DFT results

Bi₄CoP₄Rh₃ (space group P1, No. 1), (100)-plane biaxial strain: -3% | DFT-PBEsol | E_strained − E_unstrained: 28.66 meV per atom | average in-plane stress (tensile positive): -8.354 GPa
AlPt₂ (space group Pnma, No. 62), (010)-plane biaxial strain: -2.4% | PET-MAD-S 1.6 (machine-learned potential) | E_strained − E_unstrained: 13.08 meV per atom | average in-plane stress (tensile positive): -6.377 GPa
O₂SSc₆Zr₃ (space group C2/m, No. 12), +6.75% [001]/[010] shear strain | PET-OMAD-S (machine-learned potential) | E_strained − E_unstrained: 10.05 meV per atom | σ_shear: 2.696 GPa
Ru₅Si₄Zr (space group P4/mmm, No. 123), +2.25% [001]/[100] shear strain | CHGNet 0.3.0 (machine-learned potential) | E_strained − E_unstrained: 0.416 meV per atom | σ_shear: 0.463 GPa
Ba4Au2BiP (space group Pmmm), +2.25% shear strain between [001] and [010] | DFT-PBEsol | E_strained − E_unstrained: 0.949 meV per atom | σ_shear: 0.438 GPa
Ag2HgSiSe3Te (space group Cm), -0.75% biaxial strain in the (010) plane | PET-OMat-S (machine-learned potential) | E_strained − E_unstrained: 0.622 meV per atom | average in-plane stress (tensile positive): -0.480 GPa
BaNb₄O₁₂Sr (space group P2/m, No. 10), (100)-plane biaxial strain: -1.2% | DFT-r2SCAN | E_strained − E_unstrained: 2.389 meV per atom | average in-plane stress (tensile positive): -2.160 GPa
MnO₈V₃Zn₂ (space group R3̄m, No. 166), (0001)-plane biaxial strain: +0.75% | MACE-MPA-0 (machine-learned potential) | E_strained − E_unstrained: 1.028 meV per atom | average in-plane stress (tensile positive): 1.937 GPa
S₉Sb₂Si₃ (space group P6₃/m, No. 176), (0001)-plane biaxial strain: -1% | PET-MAD-S 1.6+D3(BJ) (machine-learned potential) | E_strained − E_unstrained: 0.906 meV per atom | average in-plane stress (tensile positive): -0.568 GPa
CMg₂NTi₄ (space group P3̄m1, No. 164), uniaxially strained by -2% along [0001] | PET-OMAD-S (machine-learned potential) | E_strained − E_unstrained: 2.738 meV per atom | axial stress under uniaxial loading (tensile positive): -3.089 GPa
β-Si₂U, (101̄0)-plane biaxial strain: +2% | PET-OMat-S (machine-learned potential) | E_strained − E_unstrained: 7.316 meV per atom | average in-plane stress (tensile positive): 3.200 GPa
As₃BIn₄Sb₂ (space group R3m, No. 160), (112̄0)-plane biaxial strain: +0.5% | DFT-r2SCAN | E_strained − E_unstrained: 0.368 meV per atom | average in-plane stress (tensile positive): 0.525 GPa
Ruddlesden–Popper O₇Sr₃V₂, uniaxially strained by +3.6% along [100] | DFT-PBEsol (remark: doubtful) | E_strained − E_unstrained: 10.82 meV per atom | axial stress under uniaxial loading (tensile positive): 7.540 GPa
Au₅Ta (space group P4/mmm, No. 123), uniaxially strained by -0.75% along [100] | EAM (force field) | E_strained − E_unstrained: 0.360 meV per atom | axial stress under uniaxial loading (tensile positive): -0.907 GPa
Pd₄Si (space group P4/nmm, No. 129), +1.2% [100]/[001] shear strain | PET-MAD-S 1.6 (machine-learned potential) | E_strained − E_unstrained: 0.324 meV per atom | σ_shear: 0.586 GPa
As₃In₅S₃ (space group Pmm2, No. 25), (010)-plane biaxial strain: +2.4% | DFT-r2SCAN | E_strained − E_unstrained: 8.092 meV per atom | average in-plane stress (tensile positive): 1.889 GPa
Al₅As₅GaSb (space group Pmm2, No. 25), +4.5% [100]/[010] shear strain | PET-OMAD-S (machine-learned potential) | E_strained − E_unstrained: 3.596 meV per atom | σ_shear: 1.065 GPa
CdHgZn6Te8 (space group Cm), +3% uniaxial strain along [010] | PET-OMAD-S (machine-learned potential) | E_strained − E_unstrained: 4.028 meV per atom | axial stress under uniaxial loading (tensile positive): 1.423 GPa
Sc₂Se₃ (space group Fddd, No. 70), (001)-plane biaxial strain: -2% | DFT-r2SCAN | E_strained − E_unstrained: 7.370 meV per atom | average in-plane stress (tensile positive): -2.415 GPa
Li₁₄Mn₂O₉ (space group P3̄, No. 147), under biaxial strain of +3% in the (0001) plane, other dimensions fixed | rigid-ion Morse (force field) | E_strained − E_unstrained: 9.478 meV per atom | average in-plane stress (tensile positive): 4.873 GPa
CoO₂Pt delafossite, uniaxially strained by +3% along [0001] | PET-OMAD-S (machine-learned potential) | E_strained − E_unstrained: 13.92 meV per atom | axial stress under uniaxial loading (tensile positive): 14.69 GPa
BiIn (space group P4/nmm, No. 129), (110)-plane biaxial strain: +0.8% | mBEEF | E_strained − E_unstrained: 0.501 meV per atom | average in-plane stress (tensile positive): 0.342 GPa
C₃Si₇ (space group Cm, No. 8), under biaxial strain of +2.4% in the (001) plane, other dimensions fixed | MEAM (force field) | E_strained − E_unstrained: 15.47 meV per atom | average in-plane stress (tensile positive): 6.978 GPa
O₆SnTa₂ (space group C2/c, No. 15), uniaxially strained by -1% along [010] | PET-OMAD-S+D3(BJ) (machine-learned potential) | E_strained − E_unstrained: 0.531 meV per atom | axial stress under uniaxial loading (tensile positive): -1.348 GPa